First-principles data

With PBEsol, we obtain for Ta₃NbNi₁₆Al₄ in P4̄3m an E_f of -0.35 eV atom⁻¹.
With PBE0, we obtain for scheelite-type rubidium perrhenate a calculated maximum gap around the Fermi energy of 6.601 eV and a calculated gap between the highest occupied and lowest unoccupied levels of 6.601 eV.
Calculations on Nb6MoCr in I4/mmm with r2SCAN yield a second-order elastic constant C33 of 281.6 GPa, a second-order elastic constant C44 of 21.47 GPa, a VRH Poisson's ratio of 0.416, a polycrystalline longitudinal sound velocity of 5.220 km/s, a polycrystalline transverse sound velocity of 1.979 km/s and a Debye temperature derived from elastic moduli of 260.8 K.
With optB88-vdW, we obtain for YHfGe in P4/nmm a density of states N(E) averaged over approximately EF ± 0.4 eV of 0.775 states/eV per atom.
Calculations on Y₃RhGe₃ in P1̄ with PBEsol yield a density of states N(E) averaged over approximately EF ± 0.4 eV of 0.564 states/eV per atom.
Calculations on CoCu₃Au₄In₄ in P2/m with r2SCAN yield an atomic volume of 18.9 Å³/atom.
With r2SCAN, we obtain for a neutral O interstitial in YAlSi in P31m (27-atom cell) a density of states N(E) averaged over approximately EF ± 0.4 eV of 0.368 states/eV per atom.
Calculations on Hf₃Nb₃Sn₂ in R3̄ with r2SCAN yield an E_f of -0.24 eV atom⁻¹.